Calculated properties

DFT (r2SCAN) run on cubic Ca2AgGe [Fm-3m] finished: Ag 4d orbital occupancy per atom = 9.9, DOS-weighted average of E − E_F over occupied Ag 4d states = -4.88 eV, Ge 4s orbital occupancy per atom = 1.7, DOS-weighted average of E − E_F over occupied Ge 4s states = -7.92 eV, Ge 4p orbital occupancy per atom = 4.1, DOS-weighted average of E − E_F over occupied Ge 4p states = -1.49 eV
DFT (r2SCAN) run on tetragonal Ti2Nb2Rh [I4/mmm] finished: Ti 3d orbital occupancy per atom = 2.8, DOS-weighted average of E − E_F over occupied Ti 3d states = -1.71 eV, Nb 4d orbital occupancy per atom = 4.4, DOS-weighted average of E − E_F over occupied Nb 4d states = -1.69 eV, Rh 4d orbital occupancy per atom = 8.3, DOS-weighted average of E − E_F over occupied Rh 4d states = -3.16 eV
r2SCAN+U run on LuCrO2 [P2/c] finished: Lu 5d orbital occupancy per atom = 1.3, mean energy of the filled lutetium 5d states measured from the valence band edge = -4.90 eV, Lu 4f orbital occupancy per atom = 14, mean energy of the filled lutetium 4f states measured from the valence band edge = -3.78 eV, Cr 3d orbital occupancy per atom = 4.7, mean energy of the filled chromium 3d states measured from the valence band edge = -1.37 eV
r2SCAN+rVV10 run on orthorhombic Cs2BaTlSb2 [Pmc21] finished: Cs 5p orbital occupancy per atom = 5.9, DOS-weighted average of E − E_F over occupied Cs 5p states = -10.56 eV, Ba 5p orbital occupancy per atom = 6.0, DOS-weighted average of E − E_F over occupied Ba 5p states = -14.22 eV, Tl 6s orbital occupancy per atom = 1.6, DOS-weighted average of E − E_F over occupied Tl 6s states = -6.34 eV
DFT (r2SCAN) run on rhombohedral Gd2Ni7 [R-3m] finished: Gd 5d orbital occupancy per atom = 2.4, DOS-weighted average of E − E_F over occupied Gd 5d states = -2.80 eV, Gd 4f orbital occupancy per atom = 7.1, DOS-weighted average of E − E_F over occupied Gd 4f states = -4.82 eV, Ni 3d orbital occupancy per atom = 8.8, DOS-weighted average of E − E_F over occupied Ni 3d states = -1.98 eV
DFT (r2SCAN) run on hexagonal YAuGa [P-6m2] finished: Ga 4p orbital occupancy per atom = 2.6, DOS-weighted average of E − E_F over occupied Ga 4p states = -2.57 eV
DFT (r2SCAN) run on orthorhombic Au2Al [Pnma] finished: Au 5d orbital occupancy per atom = 9.6, DOS-weighted average of E − E_F over occupied Au 5d states = -5.33 eV, Al 3p orbital occupancy per atom = 2.4, DOS-weighted average of E − E_F over occupied Al 3p states = -4.75 eV
DFT (r2SCAN) run on orthorhombic Zr2Cu2Al3 [Cmcm] finished: Zr 4d orbital occupancy per atom = 3.1, DOS-weighted average of E − E_F over occupied Zr 4d states = -1.78 eV, Cu 3d orbital occupancy per atom = 9.7, DOS-weighted average of E − E_F over occupied Cu 3d states = -3.50 eV, Al 3p orbital occupancy per atom = 2.5, DOS-weighted average of E − E_F over occupied Al 3p states = -2.65 eV
DFT (r2SCAN) run on orthorhombic KAg2F3 [Cmc21] finished: K 3p orbital occupancy per atom = 6.0, mean energy of the filled potassium 3p states measured from the valence band edge = -11.75 eV, Ag 4d orbital occupancy per atom = 9.9, mean energy of the filled silver 4d states measured from the valence band edge = -1.58 eV, F 2p orbital occupancy per atom = 5.7, mean energy of the filled fluorine 2p states measured from the valence band edge = -3.39 eV
r2SCAN+rVV10 run on tetragonal Ba4PbS5 [I4] finished: Ba 5p orbital occupancy per atom = 6.0, mean energy of the filled barium 5p states measured from the valence band edge = -11.72 eV, Pb 6s orbital occupancy per atom = 1.9, mean energy of the filled lead 6s states measured from the valence band edge = -6.44 eV, Pb 6p orbital occupancy per atom = 1.6, S 3p orbital occupancy per atom = 5.3
DFT (r2SCAN) run on trigonal BaMgZn2In2 [P-3m1] finished: Ba 5p orbital occupancy per atom = 6.0, DOS-weighted average of E − E_F over occupied Ba 5p states = -13.84 eV, Zn 3d orbital occupancy per atom = 10, DOS-weighted average of E − E_F over occupied Zn 3d states = -7.57 eV, In 5s orbital occupancy per atom = 1.6, DOS-weighted average of E − E_F over occupied In 5s states = -5.69 eV
DFT (r2SCAN) run on Mn2Ge [I4/mmm] finished: Mn 3d orbital occupancy per atom = 5.7, DOS-weighted average of E − E_F over occupied Mn 3d states = -2.72 eV, Ge 4s orbital occupancy per atom = 1.5, DOS-weighted average of E − E_F over occupied Ge 4s states = -9.26 eV, Ge 4p orbital occupancy per atom = 3.4, DOS-weighted average of E − E_F over occupied Ge 4p states = -3.48 eV